1. CsInTe (P3m1): AK13 theoretical band-gap energy 2.2 eV
2. Mg<sub>4</sub>GeSiO<sub>8</sub> (P3m1): PBEsol theoretical band-gap energy 3.9 eV
3. HfMoSi2C4 (P3m1), +2% biaxial strain in the (0001) plane: r²SCAN theoretical band-gap energy 0.0 eV
4. CsTlSiCl<sub>5</sub>Br (Imm2), fixed CsTlGeCl<sub>5</sub>Br cell: HSE06 theoretical band-gap energy 4.2 eV